1. Cs2RbAu3Bi2 [R-3m]: r2SCAN with spin–orbit coupling valence-band spin splitting 0.00 meV, VB spin-splitting coefficient α 0.00 eV Å, spin splitting of the conduction band 0.00 meV, conduction-band spin-splitting coefficient α 0.00 eV Å
2. monoclinic IrSbSe [No. 14]: r2SCAN with spin–orbit coupling valence-band spin splitting 0.00 meV, VB spin-splitting coefficient α 0.00 eV Å, spin splitting of the conduction band 0.00 meV, conduction-band spin-splitting coefficient α 0.00 eV Å